DFT results

Calculations on the gas-phase dissociation GeH3(iBu) → GeH3 + iBu with CCSD(T)//ωB97X-D3(BJ) (remark: not checked against measurements) yield a bond dissociation energy (BDE) at 0 K of 3.24 eV. Calculations on an O atom (bonded to 1 In and 2 Ga; 3.63 Å from the defect) at interstitial H (charge -1; as H on metal; nearest metals In at 1.8 Å, Ga at 2.7 Å, In at 2.8 Å, Ga at 2.9 Å and Ga at 3.1 Å) in In-Ga-O in the amorphous phase (In:Ga at. ratio 1:1) with HSE06 on r²SCAN geometries (remark: such values missed their lab check; a learned potential made the glass; usually not the lowest form at this charge) yield a ¹⁷O quadrupole coupling C_Q (eQV_zz/h) of 5.44 MHz. With r²SCAN+rVV10, we obtain for pyrrole adsorbed on α-quartz SiO2(0001) with 9.7 geminal silanols per nm² (molecular adsorbate, areal density 0.70 nm⁻²) an E_def(surface) of 0.27 eV, an adsorbate distortion energy of 0.01 eV, an E_int between the deformed adsorbate and surface of -0.79 eV and a nonlocal dispersion contribution to the adsorption energy of -0.22 eV. Calculations on the reaction Si-H* + HfCp(NMe2)3 → Si-Hf(C5H5)(NMe2)2* + HNMe2 (ligand exchange on a hydrogen-ended surface) on Si(100)-(2×1):H, one H per surface dimer atom (1.18 nm² slab cell) with ωB97M-V//r²SCAN+rVV10 (remark: not checked against measurements) yield a ΔE‡ (from the adsorbed state) of 0.78 eV, an apparent activation energy (TS relative to the separated reactants) of -0.03 eV, a reverse reaction barrier relative to the adsorbed product state of 0.76 eV and an overall reaction barrier, maximum energy rise from any state to a subsequent state, including product desorption of 0.78 eV. With a mean-field microkinetic model on RPBE//rev-vdW-DF2 (worse than guessing on published processes), we obtain for Ir grown on Ir(211) by thermal ALD from alternating exposures to (MeCp)Ir(cod) and HCOOH (doses: 10 Pa for 2 s then 100 Pa for 10 s, with 5 s purges, cod: 1,5-cyclooctadiene) (remark: this model missed its lab check; every site acts as a step edge in the model; the precursor already loosens a ligand as it lands; the model has no sink for the precursor's carbon, so any that stays limits growth; no growth of Ir, with solid C favoured; that may be false, as this functional puts deposition too far uphill) a net Ir gain per ALD cycle at a substrate temperature of 100 °C of 0.00 atoms/nm² and a net Ir gain per ALD cycle at a substrate temperature of 200 °C of 0.00 atoms/nm². With RPBE ΔSCF on r²SCAN+rVV10 geometries, we obtain for a surface W atom (bonded to H and 10 W, and to C of the adsorbate; level with the adsorbate-free surface's top heavy atom; one of 3 alike) beside reacted Ti(NMe2)4 (split into C8H23N4Ti (on W) and H (on W)) on bare W(110) surface (at a coverage of 0.88/nm²) (remark: its lab check passed, but had no case like this; other products may be lower) a binding energy of the W 4f7/2 photoemission line (zero at the Fermi level, calibrated using one measured line) of 31.20 eV and a ΔE_B(W 4f7/2) relative to the substrate line of -0.19 eV. Calculations on the gas-phase reaction Al(N(CH3)2)2(EtCp) → AlH(N(CH3)2)(EtCp) + CH3NCH2 with PBE0-D3(BJ) (remark: the same calculation in ωB97M-V missed its lab check on main-group barriers) yield an Eyring activation enthalpy at 298 K (single step) of 173.8 kJ mol⁻¹ and an activation entropy ΔS‡ at 298 K, 1 bar, one step of 5 J/(mol K). With DFT (r2SCAN), we obtain for N_O in low-density a-InGaZnO4 (5.53 g/cm³) (O site with Ga–O = 1.85 Å and Zn–O = 1.87, 1.97 Å before defect formation) (remark: a learned potential made the glass; not checked against measurements, and a related check on crystals missed; a single hole may be bound too weakly; one site in one model) a (+1/0) CTL below the CBM of 0.86 eV and a (+1/0) CTL above the VBM of 0.64 eV.